Crystal; Symmetry; System; Theory; Result
monoclinic HfO2; -; Nb–Y complex (NbHf–YHf), +1 charge state, S = 1/2, symmetry close to C1; hybrid DFT (HSE06); "total hafnium spin population -0.03 electrons; total niobium spin population 0.00 electrons; total oxygen spin population 1.04 electrons; total yttrium spin population 0.00 electrons"
HfSiO4; I41/amd; Ti substitutional on Hf (TiHf), charge state -2, S = 1, approximately Cs symmetry; PBEsol on HSE06 geometries; "total hafnium spin population 0.13 electrons; total oxygen spin population 0.25 electrons; total silicon spin population 0.03 electrons; total titanium spin population 1.58 electrons"
α-quartz SiO2; -; Hf–Zr complex (HfSi–ZrSi), +1 charge state, S = 1/2, symmetry close to C1; hybrid DFT (HSE06); "total hafnium spin population 0.00 electrons; total oxygen spin population 1.02 electrons; total silicon spin population 0.00 electrons; total zirconium spin population -0.02 electrons"